{"compound": "B2 ruthenium monoaluminide", "system": "(210) face", "method": "r²SCAN", "surface energy [J/m2]": 2.73}
{"compound": "cubic ReO3", "space_group": "Pm-3m", "system": "(211) surface", "method": "r²SCAN", "surface energy [J/m2]": 0.88}